Computed values

GGA-PBEsol gives aluminium thiophosphate (I4̄, No. 82) a total (electronic + ionic) dielectric constant of 8.
GGA-PBEsol gives ordered InP₀.₇₅Sb₀.₂₅ (I4̄2m, No. 121) a ΔHf of -0.2 eV atom⁻¹.